Q: What does hybrid DFT (HSE06) give for an Y–Cu defect pair (Y_Hf–Cuᵢ) in monoclinic HfO₂ (charge +1, spin 1/2, about C1 symmetry, nucleus: O with 1 Cu at 1.92 Å and 3 Hf at 2.14 to 2.21 Å, 1.92 Å from the atom with the most spin)?
A: The principal ¹⁷O hyperfine value (smallest in size) is -23.9 MHz, the principal ¹⁷O hyperfine value (middle in size) is -24.2 MHz, the principal ¹⁷O hyperfine value (largest in size) is -73.3 MHz and the core-polarization part of the isotropic ¹⁷O hyperfine coupling is 13.0 MHz.

Task: estimate the hybrid DFT (HSE06) result for Ga on Al's site next to interstitial H in θ-Al2O3 (C2/m) (charge 0, spin 1/2, on the Al site with 4 O at a mean 1.77 Å, about C1 symmetry, nucleus: O with 3 Al at 1.77 to 1.88 Å, 2.22 Å from the atom with the most spin) (remark: this charge is never the stable one).
Answer: principal ¹⁷O hyperfine value (smallest in size) -31.8 MHz, principal ¹⁷O hyperfine value (middle in size) -31.9 MHz, principal ¹⁷O hyperfine value (largest in size) -52.2 MHz and core-polarization part of the isotropic ¹⁷O hyperfine coupling 4.75 MHz